Compound; Space group; Case; Functional; Remark; Result; expt.
LaMnSi2; Cmcm; (001) surface plane, 6.0 Å slab; GGA-PBE; -; "average nearest-neighbour interatomic distance 2.558 angstrom; slab thickness between the outermost nuclei 4.244 angstrom; minimum interatomic distance 2.345 angstrom"; -
β-Ge3N4; P63/m; neutral Ge vacancy, 28-atom simulation cell; WC; -; "net spin magnetisation per cell 4 Bohr magnetons; largest on-site spin moment 0.387 Bohr magnetons"; -
ordered Ga1.5Al4.5O8N; P1; dopants far apart; GGA-PBEsol; -; "cell parameter a 6.399 angstrom; cell parameter along the b axis 7.423 angstrom; c lattice constant 7.521 angstrom; minimum N–N separation 4.668 angstrom"; -
sudburyite (PdSb); P63/mmc; -; GGA-PBE; -; "cell parameter a 4.137 angstrom; c lattice constant 5.691 angstrom; ρ 8.983 g cm⁻³; average nearest-neighbour interatomic distance 2.780 angstrom; minimum interatomic distance 2.780 angstrom"; a = 4.08, c = 5.59 Å (NiAs type (B8)), density 9.41 g/cm³ (sudburyite, calculated from X-ray cell)
β-brass (CuZn); Pm-3m; (110) surface plane, 10.3 Å slab; PBE+D3(BJ); doubtful: it includes the strain energy of another functional's geometry; E_surf 1.82 J/m2; -
LaNO4; I41/amd; -; GGA-PBE; -; "C11 138.3 GPa; C12 22.48 GPa; C13 83.43 GPa; C33 329.1 GPa; C44 36.34 GPa"; -
ordered Ba0.5Ca0.5WO4; I-4; -; GGA-PBEsol; -; atomic volume 14.7 Å3/atom; -
In3PAsSb; Cm; -; GGA-PBEsol; -; atomic volume 29.2 Å3/atom; -
WSiO4; I-4m2; substitutional Sb impurity at the W site, substituted fraction x = 1/4; LDA; doubtful: it includes the strain energy of another functional's geometry; ΔE_sub 1.82 eV; -
Hf4C3N; R-3m; substitutional Zr impurity at the Hf site (next to 6 C), x_Zr = 25%; GGA-PBE; -; "cell parameter a 3.283 angstrom; c lattice constant 32.12 angstrom; average nearest-neighbor distance at the 6-coordinate dopant site 2.354 angstrom; ΔV/V (per-atom volumes) 1.076 %"; -
Mg2AsI; P3m1; neutral Mg vacancy (4-fold site), under -0.75% of biaxial strain in the (0001) plane (on the ordered crystal's own axes), 36-atom cell; r²SCAN; doubtful: the moment doesn't fit the electron count, so bands are partly filled on this k-mesh; "computed largest energy gap near the Fermi level 0.890 eV; computed energy of the lowest unoccupied state relative to the highest occupied state 0.000 eV"; -
Sn2GeSe6; P-31m; -; PBE+D3(BJ); -; atomic volume 24.6 Å3/atom; -
ordered Hf0.5Ti0.5N; C2/m; (010) surface plane, 6.1 Å slab; r²SCAN; -; workfunction 3.30 eV; -
PdPt5Ge3; Amm2; (010) surface plane, 17.6 Å slab; GGA-PBEsol; -; "average nearest-neighbour interatomic distance 2.489 angstrom; slab thickness between the outermost nuclei 15.78 angstrom; minimum interatomic distance 2.372 angstrom"; -
In5P2As3; Imm2; -; PBE+D3(BJ); -; atomic volume 27.6 Å3/atom; -
AgNO2; Imm2; neutral O vacancy, 32-atom simulation cell; rev-vdW-DF2; -; "net spin magnetisation per cell 2 Bohr magnetons; largest on-site spin moment 0.650 Bohr magnetons"; -
ordered Hf0.5Zr1.5NbN3; P-6m2; substitutional Sn impurity at the Zr site (site 1 of 2), x_Sn = 8.33%; GGA-PBEsol; -; density of states N(E) averaged over approximately E_F ± 0.4 eV 0.334 states/eV per atom; -
TiNiSi2; Pmn21; -; LDA; -; E_form -0.59 eV atom⁻¹; -
FeF2; P42/mnm; (001) surface plane, 7.1 Å slab; GGA-PBEsol; not the ground state; "density of states N(E) averaged over approximately E_F ± 0.2 eV 0.392 states/eV per atom; degree of spin polarisation around E_F -100 %; largest on-site spin moment 3.376 Bohr magnetons"; -
ordered AlP0.4As0.6; I-4m2; -; WC; doubtful: it includes the strain energy of another functional's geometry; E_form -0.52 eV atom⁻¹; -
ZnSiN2; P3m1; -; GGA-PBEsol; -; CBM effective mass 0.23 m₀; -
ordered CoGe0.25Si0.75; R3; neutral Ge-on-Si antisite defect, 32-atom simulation cell; r²SCAN; -; computed energy of the lowest unoccupied state relative to the highest occupied state 0.000 eV; -
marcasite-type CrSb2; -; (010) surface plane, 3.4 Å slab; GGA-PBEsol; not the ground state; magnetic moment 1.38 Bohr magnetons per atom; -
SnSi5; P3m1; (11-20) surface plane, 5.9 Å film with H-terminated surfaces; HSEsol; -; computed min. direct gap 2.071 eV; -